DFT results

At the LC-ωPBE-D3(BJ)/SMD//B3LYP-D4 level, the aqueous-phase reaction of NH2O⁻ with the hydrogen-terminated Si10 cage that cleaves the SiH(OH)-Si bond at an edge site representing the (100) surface (1 M etchant, 3 more waters treated explicitly, associative channel) (remark: this method missed its lab check) shows a Gibbs energy of the reactant complex relative to the separated reactants (25 °C) of -18.4 kJ/mol, a Gibbs energy of the first transition state relative to the separated reactants (Si-O forms and H transfer, 25 °C) of 23.2 kJ/mol, a Gibbs energy of the first intermediate relative to the separated reactants (adduct, 25 °C) of -5.4 kJ/mol, a Gibbs energy of the second transition state relative to the separated reactants (Si-Si breaks, 25 °C) of 18.0 kJ/mol, a Gibbs energy of the second intermediate relative to the separated reactants (with the bond broken and a new group on the center, 25 °C) of 7.2 kJ/mol and a Gibbs energy of the third transition state relative to the separated reactants (H transfer, 25 °C) of 19.7 kJ/mol.